Simulation summary

tetragonal Mo5Si3 (I4/mcm) by r²SCAN+rVV10 => ω$_p$,mid/ω$_p$,max (principal values) 1, solar absorptance of a flat surface 38 %, visible light transmittance of a film 10 nm thick 20 %, quasi-static Q$_{LSPR}$ (−ε$_1$/ε$_2$) at 633 nm 0.00, R(633 nm) 55 %, 633 nm reflectivity contrast between light polarizations 5 points
HfTiZnN (P6$_3$mc, no. 186) by DFT-r2SCAN => ω$_p$,mid/ω$_p$,max (principal values) 1, solar absorptance of a flat surface 45 %, visible light transmittance of a film 200 nm thick 0.00 %, quasi-static Q$_{LSPR}$ (−ε$_1$/ε$_2$) at 555 nm 0.00, R(555 nm) 49 %, 555 nm reflectivity contrast between light polarizations 3 points
Au$_4$InSb$_3$ (P$\bar{6}$m2, no. 187) by r²SCAN+rVV10 => ω$_p$,mid/ω$_p$,max (principal values) 1, solar absorptance of a flat surface 25 %, visible light transmittance of a film 10 nm thick 21 %, quasi-static Q$_{LSPR}$ (−ε$_1$/ε$_2$) at 633 nm 0.74, R(633 nm) 72 %, 633 nm reflectivity contrast between light polarizations 5 points
Mg$_2$ZrSn (P4/nmm, no. 129) by DFT-r2SCAN => ω$_p$,mid/ω$_p$,max (principal values) 0.79, solar absorptance of a flat surface 41 %, visible light transmittance of a film 200 nm thick 0.00 %, quasi-static Q$_{LSPR}$ (−ε$_1$/ε$_2$) at 555 nm 0.00, R(555 nm) 53 %, 555 nm reflectivity contrast between light polarizations 0 points
Tm$_3$Ni$_3$Al (Cmcm, no. 63) by DFT-r2SCAN => ω$_p$,mid/ω$_p$,max (principal values) 0.64, solar absorptance of a flat surface 38 %, visible light transmittance of a film 10 nm thick 28.2 %, quasi-static Q$_{LSPR}$ (−ε$_1$/ε$_2$) at 555 nm 0.19, R(555 nm) 53 %, 555 nm reflectivity contrast between light polarizations 7 points
Y$_4$ZnSe$_3$ (I4/mmm, no. 139) by DFT-r2SCAN => ω$_p$,mid/ω$_p$,max (principal values) 0.90, solar absorptance of a flat surface 55 %, visible light transmittance of a film 10 nm thick 45 %, quasi-static Q$_{LSPR}$ (−ε$_1$/ε$_2$) at 633 nm 0.00, R(633 nm) 40 %, 633 nm reflectivity contrast between light polarizations 9 points
Ag$_5$Al$_3$ (Amm2, no. 38) by DFT-r2SCAN => ω$_p$,mid/ω$_p$,max (principal values) 0.94, solar absorptance of a flat surface 28 %, visible light transmittance of a film 10 nm thick 19 %, quasi-static Q$_{LSPR}$ (−ε$_1$/ε$_2$) at 633 nm 0.11, R(633 nm) 56 %, 633 nm reflectivity contrast between light polarizations 9 points
Pr4GaGe3 (Pmm2) by DFT-r2SCAN => ω$_p$,mid/ω$_p$,max (principal values) 0.49, solar absorptance of a flat surface 53 %, visible light transmittance of a film 10 nm thick 28 %, quasi-static Q$_{LSPR}$ (−ε$_1$/ε$_2$) at 633 nm 0.00, R(633 nm) 43 %, 633 nm reflectivity contrast between light polarizations 4 points